Computed values

Cu3SbS4 (P-43m, no. 215) (uniaxially strained by -1.2% along [111]) was studied in LDA, where its DOS near EF (about ±0.2 eV) equals 0.270 states/eV per atom.

Within r²SCAN+rVV10, Ti4TaRh3 (P4/mmm) (on the lattice of Ti4TaCu3) is found to have a DOS near EF (about ±0.2 eV) of 0.954 states/eV per atom.